DFT results

a-SiO₂ (4.1 OH/nm²), C atom (bonded to H and 2 C; one of 4 alike) of intact adsorbed MgCp2, adsorbate coverage of 0.69 per nm² / PBEsol ΔSCF on r2SCAN+rVV10 geometries (remark: its lab check passed, but had no case like this; one small patch, and a learned potential made the glass; the surface is metastable, as it has a lower form; partly dissociated, with a bond stretched by over 18%) / C 1s XPS binding energy referred to the vacuum level of the surface before adsorption and calibrated to a single measured peak 288.83 eV
gaseous SiMe3(SMe), name: (methanethiolato)trimethylsilane / ωB97M-V without VV10//ωB97X-D3(BJ) (remark: not checked against measurements) / rotationally averaged electronic polarisability in the static limit 14.7 Å3
conversion of Ir(acac)(CO) to IrH(acac)(CH₃)(CO) by vapor-phase oxidative addition of CH₄, acac: acetylacetonate / transition-state theory with Eckart tunneling on PW6B95-D3(BJ)//ωB97X-D3(BJ) (remark: the same calculation in ωB97M-V missed its lab check on rates; in ωB97M-V at 300 °C it's limited by collisions, so only an upper bound; overstated, as the saddle lies below the reactants; may be far slower at low pressure) / log₁₀ of the rate coefficient in cm³ molecule⁻¹ s⁻¹ at 100 °C in the high-pressure limit -9.2 / log₁₀ of the rate coefficient in cm³ molecule⁻¹ s⁻¹ at 200 °C in the high-pressure limit -9.2 / log₁₀ of the rate coefficient in cm³ molecule⁻¹ s⁻¹ at 300 °C in the high-pressure limit -9.2 / log₁₀ of the rate coefficient in cm³ molecule⁻¹ s⁻¹ at 400 °C in the high-pressure limit -9.1
a-In–Ga–Zn–O with cation ratio In:Ga:Zn = 1:4:1, Ga atom (bonded to 4 O and 1 H; to 5 O without the defect; 1.90 Å from the defect) at an O vacancy holding one H (charge -1; as H on metal; the missing O was bonded to 3 Ga; nearest metals Ga at 1.8 Å, Ga at 2.0 Å, Ga at 2.3 Å, In at 2.8 Å and Ga at 2.9 Å) / r²SCAN (remark: such values missed their lab check; a learned potential made the glass; metals trap two of the electrons, and in HSE06 such forms are almost never as stable as charge +1; includes a lasting rearrangement of the glass) / ⁷¹Ga quadrupolar coupling constant C_Q -21.8 MHz / electric field gradient asymmetry parameter 0.36
gas-phase dissociative ionization e⁻ + NbO(OMe)2 → NbO(OMe) + OCH3⁺ (rearranged) + 2 e⁻ / ωB97M-V//ωB97X-D3(BJ) (remark: not checked against measurements) / thermodynamic energy threshold E_thr at 0 K 12.02 eV
dissociative electron attachment to gas-phase SiFClI₂ yielding SiFClI⁻ + I / ωB97M-V//ωB97X-D3(BJ) (remark: not checked against measurements) / thermodynamic energy threshold E_thr at 0 K -0.03 eV
gas-phase ion-pair formation e⁻ + GeMeF2 → GeMeF⁺ + F⁻ + e⁻ / B2GP-PLYP-D3(BJ)//ωB97X-D3(BJ) (remark: not checked against measurements) / thermodynamic energy threshold E_thr at 0 K 9.51 eV
4H-SiC (P6₃mc), As dopant on a Si site neighboring F at an interstitial site, lowest-energy configuration for each charge state / r²SCAN (remark: the pair may not be bound; not checked against measurements) / transition level (2+/0) above Ev 0.08 eV / shift per unit pressure of the (+2/0) defect level measured from the valence band edge, ET − EV -5 meV/GPa / pressure coefficient of the depth of the (+2/0) charge transition level below the conduction band edge 8 meV/GPa
reaction Mo(C6H6)2(g) + 4 O3(g) → Mo(s) + C6H6(g) + 6 CO2(g) + 3 H2(g) / CCSD(T) with measured sublimation enthalpies / enthalpy of reaction at 298 K -33.04 eV
P in place of one Ta atom 3.3 Å below the Si-terminated TaSi2(10-12) surface, P relaxes off the site / r2SCAN+rVV10 on rescaled rev-vdW-DF2 geometries (remark: the same calculation in rev-vdW-DF2 missed its lab check on pure metals; metastable, as a structure with a displaced host atom lies lower) / ΔE_sub (P from PH₃(g) − 3/2 H₂(g), Ta to Ta(s)) 3.55 eV
α-Al₂O₃(0001) hydroxylated to 15.3 bridge-bonded OH per nm², ordered monolayer of the silanetriol C6H8O3Si (O-H* + R-Si(OH)3 → O-Si(OH)2R* + H2O, R = phenyl), grafting density 5.11 molecules/nm², 2 per simulation cell / rev-vdW-DF2 (remark: this kind of calculation missed its lab check; such changes were mostly too negative; the silanes aren't cross-linked) / ΔΦ (vacuum level shift, no band bending) 1.14 eV
an SnS-type monolayer of GeS, at +4% biaxial strain, uniform polarization reversal at fixed lattice, s is the path length over all atoms / r2SCAN+rVV10 (remark: not checked against measurements) / metal off-centering along the armchair direction at s = 0.26 Å 0.69 Å / metal off-centering along the armchair direction at s = 0.57 Å 0.52 Å / metal off-centering along the armchair direction at s = 0.86 Å 0.31 Å / metal off-centering along the armchair direction at s = 1.32 Å 0.08 Å / metal off-centering along the armchair direction at s = 1.71 Å 0.00 Å
amorphous InGaZnO4 with 6.9 OH per nm², reaction C3H9OSi* + H* → C3H10OSi at a full inhibitor layer of (dimethylamino)trimethylsilane (bound by SiMe3(NMe2) + H* → SiC3H9* + C2H7N; 3.4 per nm²), 1.16 nm² cell / transition-state theory on HSE06-D3(BJ)//r2SCAN+rVV10 (remark: r2SCAN+rVV10 missed its lab check on layers' densities and losses; one patch of a glass that a learned potential made; the saddle may be that of another motion; the slab has a lower form) / Arrhenius Ea of the forward reaction at 250 °C 1.55 eV / log10 of the forward rate constant in s⁻¹ at 250 °C -1.6 / log10 of the back-reaction rate constant in s⁻¹ at 250 °C 11.1
gaseous Mg(OAc)2, name: bis(acetato)magnesium / r2SCAN-D4//ωB97X-D3(BJ) (remark: not checked against measurements) / vertical ionization energy 9.83 eV / adiabatic ionization energy (rearranged cation) 9.72 eV
ligand substitution in aqueous medium ([Ti(OH)₄(H₂O)₂] + C₄H₇NO₄ ⇄ [Ti(C₄H₅NO₄)(OH)₂(H₂O)] + 3 H₂O), ligand, in any protonation state: iminodiacetate / ωB97M-V/C-PCM//B3LYP-D4 with no outer waters (remark: not checked against measurements, and ωB97M-V/SMD's mean absolute error on binding constants is 8.1 log units) / logarithmic equilibrium constant log K at 25 °C 16.8
gas-phase dissociative electron attachment e⁻ + GaMe3(SMe2) → GaMe3⁻ + Me2S / ωB97M-V//ωB97X-D3(BJ) (remark: not checked against measurements) / thermodynamic energy threshold E_thr at 0 K 0.74 eV
a-In–Ga–Zn–O with cation ratio In:Ga:Zn = 4:2:3, Ga atom (bonded to 4 O; 3.94 Å from the defect) at interstitial H (charge +1; as a hydroxyl; nearest metals Ga at 2.5 Å, In at 2.5 Å, In at 2.6 Å, Ga at 2.7 Å and In at 2.8 Å) / HSE06 on r2SCAN geometries (remark: such values missed their lab check; a learned potential made the glass) / ⁷¹Ga quadrupolar coupling constant C_Q 15.1 MHz
GeSi₃ (P-4m2), Na dopant on a Ge site, ordered compound, μi set to the pure elements / HSE06 (remark: not checked against measurements) / energy of defect formation with the Fermi level at the gap centre 4.16 eV / preferred defect charge q with the electron chemical potential at mid-gap 0.00 e / energy of formation for net charge +1 with the electron chemical potential at the VBM 3.96 eV / energy of formation for net charge 0 with the electron chemical potential at the VBM 4.16 eV / energy of formation for net charge -1 with the electron chemical potential at the VBM 4.88 eV
tetragonal (P42/nmc) Hf₀.₅Zr₀.₅O₂:La,F with La at a cation-site fraction of 6.25% and F at an anion-site fraction of 3.12%, zero stress, one Hf₁₅Zr₁₅La₂O₆₂F₂ special quasirandom structure (SQS) / LDA (remark: not checked against measurements) / tr(ε∞)/3 5.30
Si (Fd-3m) substitutionally doped with 1.5×10²¹ cm⁻³ Sn (3.12 at.%), non-SOC calculation, ordered array of neutral impurities, host at its undoped r2SCAN lattice constants / HSE06 on r2SCAN geometries (remark: not checked against measurements) / ΔE_VBM (doped minus undoped, host cores aligned) 0.069 eV / fraction of spectral weight preserved at the valence band edge 96 % / Sn contribution to the valence band maximum 8.1 % / conduction-band shift ΔEc relative to the undoped crystal, aligned at the host cores -0.001 eV / fraction of spectral weight preserved at the conduction band edge 98 % / Sn share of the CB edge 4.9 %
breaking of the silicon-silicon bond in Si(OH)₃-SiH₃ (a molecular model of silicon) by the HF₂⁻ ion in water, associative attack at 1 molar etchant, with 3 more water molecules included explicitly / r2SCAN-D4/SMD//B3LYP-D4 (remark: this method missed its lab check; the change with temperature is unreliable) / log10 of the Eyring rate constant per bond (s⁻¹) at 80 °C and 1 M etchant 4.5
diamond-cubic Ge (Fd-3m), Inᵢ migration, path: the lowest for long-range travel, charge +1 / GGA-PBEsol / migration barrier 1.17 eV
IrCl(CO)₃(a) + Zn(C₂H₅)(a) → Zn(C₂H₅)Cl(a) + Ir(CO)₃(a) on an Ir(111) surface / rev-vdW-DF2 (remark: this method missed its lab check; no saddle, and the path may rise further) / maximum energy along the proposed reaction path, relative to the separately adsorbed reactants 0.07 eV
[Mn(H₂O)₆]²⁺(aq) + NH₂OH(aq) ⇌ [Mn(NH₂OH)(H₂O)₅]²⁺(aq) + H₂O, ligand, in any protonation state: hydroxylamine / ωB97M-V/SMD//B3LYP-D4 with 12 explicit outer waters (remark: this method missed its lab check; the method's mean absolute error on like measurements is 1.8 log units) / binding constant expressed as log10 K at 25 °C 1.8 / standard molar Gibbs energy of reaction at 25 °C -10.2 kJ mol⁻¹
isolated neutral Ru–Ba atom pair, ΔE = E_pair − ΣE_atom, lowest electronic state identified / scalar-relativistic ωB97M-V (remark: not checked against measurements) / interaction energy at a separation of 0.35 Å 9057.6 eV / interaction energy at a separation of 0.4 Å 6264.0 eV / interaction energy at a separation of 0.45 Å 4523.4 eV / interaction energy at a separation of 0.5 Å 3350.4 eV / interaction energy at a separation of 0.6 Å 1895.6 eV / interaction energy at a separation of 0.7 Å 1095.1 eV
activated complex through which SiCl₄ and AlH(CH₃)₂ exchange ligands in the gas phase to form SiHCl₃ and Al(CH₃)₂Cl, reaction step 2 of 2 on the singlet potential energy surface / ωB97X-D3(BJ) / Si-Cl bond length (bond that breaks during the reaction) 2.36 Å / bond order (Mayer) of the Si–Cl bond broken on going from reactants to products 0.63 / Al-H bond length (bond that breaks during the reaction) 1.74 Å / bond order (Mayer) of the Al–H bond broken on going from reactants to products 0.33 / Si-H internuclear distance for the bond formed in going from reactants to products 1.57 Å / Mayer bond index of the Si-H bond that the reaction creates 0.61
TiN(111), with a full layer of O in the places of the next N, after adsorbing 6.5 Cl per nm², removal of one surface atom as TiCl3(g), 0.93 nm² cell / r2SCAN+rVV10 (remark: not checked against measurements; a rebuilt layer, which a real surface needn't reach; an upper bound) / ΔE_rem (minimum over sites found, any ligands supplied by the surface) 2.59 eV
hydrogen-terminated silicon (111) with one Si-H bond per top-layer atom, etch step (*Si)3Si• + NF3(g) → (*Si)3SiF + NF2(g) (the dangling bond taking F from NF3), 1.15 nm² supercell / HSE06-D3(BJ)//r2SCAN+rVV10 (remark: this method missed its lab check on barriers; semilocal DFT tends to lower or remove radicals' barriers) / activation energy from the adsorbed state 0.29 eV / TS energy relative to isolated reactants 0.17 eV / reverse barrier from the adsorbed products 3.46 eV / max(E_later − E_earlier) over all pairs of states on the reaction pathway, desorption included 0.29 eV
elementary step *CH₃C(O)₂CHC(CH₃)O → *acac + *O over Rh(111), acac: acetylacetonate / harmonic transition-state theory on rev-vdW-DF2 (remark: this method missed its lab check on barriers) / log10 kf(200 °C) in s⁻¹ 11.3 / log10 kf(300 °C) in s⁻¹ 11.5 / log10 kf(400 °C) in s⁻¹ 11.6 / log10 kb (s⁻¹ per site, unit coverages) at 300 °C 3.6
LiNbO₃ (lithium niobium oxide) (R3c), structure type LiNbO₃, tensile axis ∥ [0001], other σij = 0 / r²SCAN / transverse strain along [2-1-10] at 1% tensile strain -0.3 % / transverse strain along [2-1-10] at 2.5% tensile strain -0.6 % / transverse strain along [2-1-10] at 5% tensile strain -1.2 % / transverse strain along [2-1-10] at 7.5% tensile strain -1.6 % / transverse strain along [2-1-10] at 10% tensile strain -2.0 %
intermetallic Li₂Pt (P6/mmm) / r2SCAN + SOC (remark: not checked against measurements; the lattice has imaginary phonons at 295 K in one or more functionals) / Sharvin conductance per unit area through the (0001) plane 0.862 ×10¹⁵ S/m² / Sharvin conductance per unit area through the (10-10) plane 0.290 ×10¹⁵ S/m² / Sharvin conductance per unit area through the (11-20) plane 0.282 ×10¹⁵ S/m² / Sharvin conductance per unit area through the (10-11) plane 0.713 ×10¹⁵ S/m² / ⟨G/A⟩ in the ballistic limit, averaged over all plane normals 0.541 ×10¹⁵ S/m²
a-GaZnO (Ga:Zn = 1:5), H atom (of a hydroxyl; nearest O at 0.968 and 2.65 Å; its O has Zn at 1.99 Å (which has 4 O), Zn at 2.09 Å (4 O), Zn at 2.10 Å (4 O)) at interstitial H (charge +1; as a hydroxyl; nearest metals Zn at 2.4 Å, Zn at 2.6 Å, Zn at 2.6 Å, Zn at 3.0 Å and Ga at 3.0 Å) / r²SCAN (remark: such values missed their lab check, which had only other elements; a learned potential made the glass) / ²H quadrupolar coupling constant (C_Q) 0.298 MHz / electric field gradient asymmetry parameter 0.01